Computed values

crystal & functional & shear modulus [GPa] & Young's modulus [GPa] \\
\hline
pyrite-type CoSe2 & r²SCAN & 56 & 139 \\